Computed values

- BaMnNiP₂ (I4̄m2), Cr dopant on a Mn site (Cr_Mn), 1 in 5: SOGGA DOS within ~0.4 eV of E_F 0.606 states/eV per atom
- Ca₈Pd₅AuZn₂ (Fmm2): r2SCAN meta-GGA DOS within ~0.4 eV of E_F 0.418 states/eV per atom, formation energy referenced to the Pmm2 phases of Ca₄Au₃Zn and Ca₄Pd₃Zn -11.18 meV/atom